* WRu₂Zn(110) surface in P4/mmm, slab thickness = 8.6 Å: DFT-PBEsol mean density of states in a window of roughly ±0.2 eV centred on EF 0.659 states/eV per atom
* NiSe (nickel selenide) in P-3m1: hybrid DFT (HSE06) mean density of states in a window of roughly ±0.2 eV centred on EF 0.588 states/eV per atom, average band velocity magnitude at EF 4.969 10⁵ m/s
* MgSc₂In(110) surface in Pmmm, slab thickness = 7.7 Å: vdW-DF-cx mean density of states in a window of roughly ±0.2 eV centred on EF 1.349 states/eV per atom
* Ga₄N₂PAs in Cm: DFT (r2SCAN) mean density of states in a window of roughly ±0.2 eV centred on EF 0.086 states/eV per atom
* Nb₂RuCo₃(10-10) surface in P6₃/mmc, slab thickness = 4.1 Å: DFT (r2SCAN) mean density of states in a window of roughly ±0.2 eV centred on EF 0.932 states/eV per atom, spin polarization near EF -13.63 %, maximum spin magnetic moment on a single atom 1.809 Bohr magnetons
* MnPdS₂ in R-3m: DFT (r2SCAN) mean density of states in a window of roughly ±0.2 eV centred on EF 0.377 states/eV per atom, average band velocity magnitude at EF 3.384 10⁵ m/s, spin polarization near EF 26.19 %, maximum spin magnetic moment on a single atom 3.323 Bohr magnetons
* Ag₆ZnGa₅(010) surface in C2/m, slab thickness = 13.1 Å: r2SCAN+SOC mean density of states in a window of roughly ±0.2 eV centred on EF 0.319 states/eV per atom
* FeB-type zirconium monosilicide: DFT (LDA) mean density of states in a window of roughly ±0.2 eV centred on EF 0.270 states/eV per atom
* MgY4Zn2Al in R-3m, (10-10) surface, 5.9 Å film: r2SCAN+D3(BJ)-ATM mean density of states in a window of roughly ±0.2 eV centred on EF 0.998 states/eV per atom
* Mn₂ZnC, (11-20)-oriented slab, ≈8-Å-thick layer with the outermost Mn substituted by Cr, indices in the ordered crystal's lattice basis: DFT-PBEsol mean density of states in a window of roughly ±0.2 eV centred on EF 0.949 states/eV per atom, spin polarization near EF 21.76 %, maximum spin magnetic moment on a single atom 1.812 Bohr magnetons
* MnNi₃ in I4/mmm: DFT-PBEsol (remark: not the ground state) mean density of states in a window of roughly ±0.2 eV centred on EF 1.740 states/eV per atom, average band velocity magnitude at EF 1.580 10⁵ m/s, maximum spin magnetic moment on a single atom 2.769 Bohr magnetons; vs measured: MnNi3 (Pm-3m): ordered moment = 3.2 μB (for Mn, ordered alloy)
* Ba₂PtCuZn₆ in R-3m: DFT (r2SCAN) mean density of states in a window of roughly ±0.2 eV centred on EF 0.507 states/eV per atom
* Mg₃PdZn, (110)-oriented slab, ≈9-Å-thick layer with the outermost Mg substituted by In, indices in the ordered crystal's lattice basis: DFT (LDA) mean density of states in a window of roughly ±0.2 eV centred on EF 0.378 states/eV per atom
* BaSr₂Zn in P4mm: SCAN+rVV10 mean density of states in a window of roughly ±0.2 eV centred on EF 1.035 states/eV per atom
* ScNiGa₂(001) surface in Cmcm, slab thickness = 12.8 Å: DFT-PBEsol mean density of states in a window of roughly ±0.2 eV centred on EF 0.552 states/eV per atom
* Sr₂PtIn₆ in P-3m1: DFT-PBEsol mean density of states in a window of roughly ±0.2 eV centred on EF 0.549 states/eV per atom, shear modulus (VRH average) 17.22 GPa, Hill Young's modulus EH 46.66 GPa, elastic modulus C11 77.70 GPa, elastic modulus C12 32.01 GPa, elastic modulus C13 49.45 GPa
* Cu₂SnP₂ in P-3m1: optPBE-vdW mean density of states in a window of roughly ±0.2 eV centred on EF 0.439 states/eV per atom
* In₂Al(010) surface in Fddd, slab thickness = 9.7 Å: N12 (remark: doubtful) mean density of states in a window of roughly ±0.2 eV centred on EF 0.411 states/eV per atom
* ScTa₂Ru(010) surface in Immm, slab thickness = 6.7 Å: DFT (r2SCAN) mean density of states in a window of roughly ±0.2 eV centred on EF 1.001 states/eV per atom
* CaRhGa₃(100) surface in I4mm, slab thickness = 8.4 Å: DFT-PBEsol mean density of states in a window of roughly ±0.2 eV centred on EF 0.558 states/eV per atom
* ScPd, (110)-oriented slab, approximately 9 Å thick, with Zr on the outermost Sc sites: hybrid DFT (HSE06) mean density of states in a window of roughly ±0.2 eV centred on EF 0.634 states/eV per atom
* La₃CoGa₃Sn₂ in P-62m: GAM mean density of states in a window of roughly ±0.2 eV centred on EF 0.701 states/eV per atom
* TiPt₂Zn₂(001) surface in C2/m, slab thickness = 13.3 Å: DFT (LDA) mean density of states in a window of roughly ±0.2 eV centred on EF 0.414 states/eV per atom
* VAl5, (10-10) film, about 13 Å thick ({11-20} on the underlying hexagonal axes), with Ga for the outermost Al: DFT-PBEsol mean density of states in a window of roughly ±0.2 eV centred on EF 0.505 states/eV per atom, spin polarization near EF -11.94 %, maximum spin magnetic moment on a single atom 2.067 Bohr magnetons